AlMe2(OiPr) adsorbed on hydroxylated bixbyite In2O3(111), with 3.4 bridging OH per nm² (molecularly adsorbed at 0.56 per nm²) was studied in r2SCAN+rVV10, where its closest bonding distance of adsorbate O to surface In equals 2.23 angstrom, its closest bonding distance of adsorbate Al to surface O equals 1.82 angstrom, its shortest hydrogen bond donated by surface O-H groups, H···O distance equals 2.13 angstrom, its largest-magnitude change in Al-O bond length on adsorption (signed) equals 0.137 angstrom, its largest-magnitude change in Al-C bond length on adsorption (signed) equals 0.038 angstrom and its largest-magnitude change in C-O bond length on adsorption (signed) equals 0.019 angstrom.